First-principles data

- Pt2SeS3 in C2/m, electrons: HSE06+SOC Seebeck coefficient at 300 K (doping 1e+18 per cm³) -562 μV/K, Seebeck coefficient at 300 K (doping 1e+19 per cm³) -365 μV/K, Seebeck coefficient at 300 K (doping 1e+20 per cm³) -181 μV/K, Seebeck coefficient at 300 K (doping 1e+21 per cm³) -65 μV/K